Q: What does DFT (r2SCAN) give for an O(i)-O(i) pair in ZnGaInO4 in P2/m (with its cations ordered, in its lowest form at each charge) (remark: the pair may not be bound; not checked against measurements)?
A: The relaxation volume (charge +2, Fermi level at the valence band top) is 25.8 Å³, the relaxation volume (charge +2, Fermi level at the conduction band bottom) is 32.1 Å³, the slope of the formation energy with tensile biaxial strain in the (001) plane (charge +2, Fermi level at the valence band top) is -150 meV/% and the slope of the formation energy with tensile strain under uniaxial stress along [100] (charge +2, Fermi level at the valence band top) is -20 meV/%.

Q: What does one-shot HSE06 on r²SCAN+rVV10 orbitals and geometries give for a free-standing (-111) film of 6 cation layers cut from monoclinic (P21/c) ZrO2 (bare, doped with 2 Al for Zr and 1 O vacancy per 44 Å² cell, dopants in the middle layers) (remark: not checked against measurements; the doped film is only metastable)?
A: The solution energy (taking up corundum and giving off monoclinic ZrO2) is 1.435 eV per Al.

Q: What does PBEsol on rescaled r²SCAN geometries give for a free-standing 0.94 nm thick (111) film of ScAl3 in Pm-3m (4 atomic layers) (remark: this method missed its lab check on elements' work functions)?
A: The work function is 4.34 eV.

Task: estimate the optB88-vdW//rev-vdW-DF2 result for the elementary step AlCl2* → AlCl* + Cl* at the Al/Ni-terminated (110) surface of NiAl (remark: the same calculation in rev-vdW-DF2 missed its lab check; the saddle has no imaginary mode on a rigid slab).
Answer: activation barrier from the adsorbed reactant 0.48 eV

Q: What does one-shot HSE06 on r²SCAN+rVV10 orbitals and geometries give for a Pca2_1 HfO2 (011) slab in vacuum (12 cation layers) (polar axis c, bare) (remark: not checked against measurements)?
A: The energy of the crystal that it was cut from relative to the bulk monoclinic (P21/c) phase is 71.9 meV per cation.

Task: estimate the ωB97X-D3(BJ) result for the gas-phase ligand exchange Rh(acac)(cod) + Si2H6 → RhH(cod) + CH3C(O)CHC(CH3)OSiH2SiH3 (acac: acetylacetonate, cod: 1,5-cyclooctadiene).
Answer: Rh-O distance (reacting bond in the first reactant) 2.05 Å, Rh-O Mayer bond order (reacting bond in the first reactant) 0.70, Hirshfeld charge on the Rh in the first reactant 0.34 e, Si-H distance (reacting bond in the second reactant) 1.49 Å, Si-H Mayer bond order (reacting bond in the second reactant) 0.95 and Hirshfeld charge on the Si at the reaction site in the second reactant 0.2 e

Q: What does HSE06 on r²SCAN geometries give for an Cu atom dissolved interstitially in amorphous ZrO2 (Fermi level at mid-gap) (remark: not checked against measurements; a learned potential made the glass)?
A: The most stable charge state is 1 e.

Task: estimate the B2GP-PLYP-D3(BJ)//ωB97X-D3(BJ) result for gaseous RuF6⁺ (quartet, cation of: ruthenium hexafluoride) (remark: the doublet is spin-contaminated, so the true gap may differ much; a ground state's spin is unsure; the ion may have a lower form).
Answer: electronic energy of the doublet relative to the quartet 0.00 eV

Q: What does r²SCAN on r²SCAN+rVV10 geometries give for a C atom (in C6H15O3Si; bonded to 3 H and C; 5.3 Å above the adsorbate-free surface's top heavy atom; one of 2 alike) of reacted Si(OEt)4 (split into C6H15O3Si (on Ir and O) and C2H5O (on Ir)) on Ir(111), with a quarter layer of O in fcc hollows (2×2) (coverage 0.98 per nm²) (remark: other products may be lower)?
A: The Bader charge of C (ground state) is -0.02 e and the range of the initial-state C 1s shifts over the like atoms (highest less lowest) is 0.15 eV.

Q: What does hybrid DFT (HSE06) give for Cr(Si) in alpha-quartz SiO2 in P3221 (charge -1, spin 3/2, about C2 symmetry, nucleus: Si with 4 O at 1.58 to 1.63 Å, 3.16 Å from the atom with the most spin, mean of 2 alike) (remark: the isotropic part lacks core polarization)?
A: The isotropic ²⁹Si hyperfine coupling a is -7.28 MHz and the axial ²⁹Si hyperfine coupling b (A∥ = a + 2b) is -0.87 MHz.

Task: estimate the r²SCAN+rVV10 result for the reaction [C6H12S]H* + RuO4 → [C6H12S]ORuO2(OH)* at a full inhibitor layer of hexanethiol (bound by HexSH → C6H13S* + ½ H2; 6.1 per nm²) on pristine Cu(111) (1.48 nm² cell) (remark: not checked against measurements; other bonds change too).
Answer: reaction energy (from the separated reactants to the adsorbed products) -1.80 eV

Q: What does DFT (r2SCAN) give for Hf0.5Zr0.5O2 in the polar orthorhombic Pca2_1 structure with Al replacing 6.25% and Ge replacing 3.12% of the cations, charge-balanced by vacancies on 1.56% of the O sites (stress-free, one quasi-random Zr15Hf14Al2GeO63 cell, lowest unconstrained path found for polarization reversal in 32 formula units) (remark: not checked against measurements)?
A: The switching barrier is 18.5 meV per formula unit.

Task: estimate the harmonic transition-state theory on optB88-vdW//rev-vdW-DF2 result for the reaction Ta(NH)F5* → TaF5* + NH* on N-terminated ε-TaN(10-11) (remark: the same calculation in rev-vdW-DF2 missed its lab check on barriers; the barrier may be far too high, as the path may not begin at the reactant's lowest pose).
Answer: log10 of the forward rate constant in s⁻¹ (200 °C) 6.2, log10 of the forward rate constant in s⁻¹ (300 °C) 7.4, log10 of the forward rate constant in s⁻¹ (400 °C) 8.3 and log10 of the backward rate constant in s⁻¹ (300 °C, per site at unit coverages) 1.2

Q: What does r²SCAN with half a core hole give for an O atom (neighbours Ga at 1.87 Å (which has 4 O), In at 2.20 Å (5 O), In at 2.26 Å (3 O), In at 2.43 Å (6 O); 3.08 Å from the defect) at an O vacancy (charge 0; the missing O was bonded to 2 In and 1 Zn; nearest metals In at 1.3 Å, In at 2.2 Å, Zn at 2.8 Å, Ga at 3.2 Å and In at 3.5 Å) in amorphous indium gallium zinc oxide with an atomic ratio of In:Ga:Zn = 3:1:1 (1 eV broadening, energy scale calibrated to ZnO's measured peak) (remark: not checked against measurements; a learned potential made the glass; includes a lasting rearrangement of the glass)?
A: The peak cross-section of the O K-edge absorption (1st of 3 peaks) is 1.11 Mb, the peak cross-section of the O K-edge absorption (2nd of 3 peaks) is 1.15 Mb and the peak cross-section of the O K-edge absorption (3rd of 3 peaks) is 0.57 Mb.

Task: estimate the DLPNO-CCSD(T)/CBS//B3LYP-D4 plus ωB97M-V/SMD solvation result for HF + SiF3(NHSiH3) → SiF4 + SiH3(NH2) (in water) (undissociated molecules at 1 mol/L in pure water, no explicit solvent) (remark: checked against only a few measurements; the continuum hydrates HF too weakly).
Answer: Gibbs energy of reaction at 25 °C -45.0 kJ/mol

Q: What does optB88-vdW//rev-vdW-DF2 give for the decomposition of surface-bound CH3C(CH2)OH to surface-bound CH2C(CH2)OH and hydrogen adatom on Ni(111) (remark: not checked against measurements)?
A: The reaction energy (each species adsorbed separately) is -0.08 eV.

Q: What does DFT (LDA) give for polar orthorhombic (Pca21) HfO2 with Mg on 3.12% of the cation sites and compensating vacancies on 1.56% of the O sites ((111) film at +3% biaxial strain, one quasi-random Hf31MgO63 cell, uniform polarization reversal with oxygen crossing the cation planes, through Pbcm) (remark: the same calculation in r2SCAN+rVV10 missed its lab check; real films switch at far lower fields)?
A: The intrinsic coercive field from the path's steepest slope (forward) is 20.9 MV/cm and the intrinsic coercive field from the path's steepest slope (backward) is 19.6 MV/cm.

Q: What does r²SCAN+rVV10 give for wurtzite-structure AlN containing 8.33 at.% zinc and 8.33 at.% hafnium relative to total cations ((0001) film at +1% biaxial strain, one quasi-random Al40Zn4Hf4N48 cell)?
A: The density is 4.299 g/cm³, the effective polar phonon frequency (perpendicular to c) is 621 cm-1 and the effective polar phonon frequency (along c) is 522 cm-1.

Task: estimate the hybrid DFT (HSE06) result for interstitial Cl in non-crystalline Ga-Zn oxide of metal ratio Ga:Zn = 5:1 (at a site where it rests at charge -1 as a chloride ion, with Cl bonded to Ga at 2.26 Å, Fermi level at the conduction band minimum, against ½Cl2) (remark: a learned potential made the glass; not checked against measurements; one site in one model; includes a lasting rearrangement of the glass).
Answer: formation energy (charge -1) -1.60 eV

Task: estimate the DFT-PBEsol result for wurtzite AlN with Nd on 8.33% of the cation sites (stress-free, one quasi-random Al44Nd4N48 cell) (remark: not checked against measurements).
Answer: lattice constant a 3.182 Å and lattice constant c 5.060 Å

Q: What does r²SCAN-D4//PBE0-D3(BJ) give for the gas-phase reaction Si(NMe2)3(NEt2) → Si(NHEt)(NMe2)3 + C2H4 (remark: not checked against measurements)?
A: The activation enthalpy at 298 K (one step) is 275.0 kJ/mol.

Q: What does binary-encounter-Bethe (BEB) theory on Hartree-Fock orbitals with an ωB97M-V threshold give for gaseous Zn(O2CH) (name: (formato)zinc) (remark: not checked against measurements)?
A: The total electron-impact ionization cross section at 10 eV is 0.200 Å², the total electron-impact ionization cross section at 12 eV is 0.450 Å², the total electron-impact ionization cross section at 15 eV is 1.03 Å², the total electron-impact ionization cross section at 20 eV is 2.20 Å², the total electron-impact ionization cross section at 30 eV is 4.23 Å² and the total electron-impact ionization cross section at 50 eV is 6.22 Å².

Task: estimate the DFT-PBEsol result for AlN in P63mc (wurtzite structure, in shear on (10-11) along [-12-10], other stresses relaxed).
Answer: true shear stress (at 1.4% shear strain) 1.66 GPa, true shear stress (at 3.5% shear strain) 4.13 GPa, true shear stress (at 7% shear strain) 8.06 GPa, true shear stress (at 10.5% shear strain) 11.6 GPa, true shear stress (at 14% shear strain) 14.7 GPa and true shear stress (at 17.5% shear strain) 17.2 GPa

Task: estimate the r²SCAN+rVV10 result for the etch step (*Si)(*SiH)2SiCl + H2O(g) → (*Si)(*SiH)SiCl(OH) + *SiH2 (H2O breaking the Si-Si chain bond) on Si(110), with one H on each top Si atom (1.25 nm² cell).
Answer: zero-point correction to the activation barrier (from the adsorbed state) -0.12 eV, zero-point correction to the transition-state energy (relative to the separated reactants) -0.09 eV, zero-point correction to the adsorption energy before reaction 0.03 eV and zero-point correction to the reaction energy (from the separated reactants to the product) 0.03 eV